When a Si atom (bonded to 3 Cl and Si, and to N of the surface) of intact adsorbed Si2Cl6 on bare GaN(10-10) surface (surface concentration Γ = 1.01 nm⁻²) is calculated with PBEsol ΔSCF on r2SCAN+rVV10 geometries (remark: not checked against measurements; partly dissociated, with a bond stretched by over 18%; at best metastable, as a reacted form is lower), the ΔE_B(Si 2p3/2) relative to Si coordinated by 3 Cl and one Si in Si2Cl6 gas is -1.43 eV.